PET-OMat-S (machine-learned potential) gives the Fe2YLaCGe2 (010) surface (space group Cm) (slab thickness = 4.0 Å) a surface energy per unit area of 1.47 J m-2.